Simulation summary

Calculations on orthorhombic ScGa2 (Imma, No. 74) with DFT (r2SCAN) yield a formation energy of -0.62 eV/atom.

With DFT (r2SCAN), we obtain for SnAs2O7 (P21/c) a formation energy of -1.46 eV/atom.

With r2SCAN+rVV10, we obtain for rhombohedral CsAcPo2 (R-3m, No. 166) a formation energy of -1.53 eV/atom.

Calculations on triclinic Rb3GaF6 (P-1, No. 2) with DFT (r2SCAN) yield a formation energy of -3.04 eV/atom.

With DFT (r2SCAN), we obtain for orthorhombic ScCoP (Pnma, No. 62) a formation energy of -1.15 eV/atom.

With r2SCAN+rVV10, we obtain for orthorhombic LiSbOS (Pca21, No. 29) a formation energy of -1.26 eV/atom.

With r2SCAN+rVV10, we obtain for orthorhombic NaAg2Cl5 (Cmcm, No. 63) a formation energy of -0.92 eV/atom.

With DFT (r2SCAN), we obtain for tetragonal Sr2Pt4AlSi3 (P-4m2, No. 115) a formation energy of -1.00 eV/atom.

With DFT (r2SCAN), we obtain for orthorhombic CaPd2Ge (Pnma, No. 62) a formation energy of -0.79 eV/atom.

Calculations on triclinic CeH2I3 (P-1, No. 2) with r2SCAN+rVV10 yield a formation energy of -1.04 eV/atom.

With DFT (r2SCAN), we obtain for tetragonal CaLaIr4Ga4 (P4/mmm, No. 123) a formation energy of -0.73 eV/atom.

Calculations on orthorhombic Ti4Mn3Cu (Pmmm, No. 47) with DFT (r2SCAN) yield a formation energy of -0.11 eV/atom.